Formula, Space group, Case, Theory, Remark, Result
calcium iridate (CaIrO3), "Cmcm, orthorhombic", "ε_biax = +1% in the (001) plane, all other strains zero", DFT-PBE, -, average nearest-neighbor distance 2.095 Å; shortest Ca–neighbor distance in the first coordination shell 2.338 Å; largest Ca–ligand distance in the first coordination shell 2.541 Å
TeMoO6, -, "nanosheet, same cell size and shape as WMoO6", DFT-PBEsol, -, average nearest-neighbor distance 1.817 Å; thickness between the outermost atoms 6.426 Å; ⟨d⟩ from the Te site to its 5 NNs 1.930 Å
perovskite yttrium chromite, -, sheared by +3.6% between the [100] and [001] axes, DFT-PBEsol, not the ground state, average nearest-neighbor distance 2.021 Å; shortest O–neighbor distance in the first coordination shell 1.955 Å; largest O–ligand distance in the first coordination shell 2.286 Å
MoReS4, -, "sheet, +1.5% biaxial strain in its plane", DFT-r2SCAN, -, average nearest-neighbor distance 2.385 Å; thickness between the outermost atoms 3.147 Å; shortest Mo–neighbor distance in the first coordination shell 2.407 Å; largest Mo–ligand distance in the first coordination shell 2.453 Å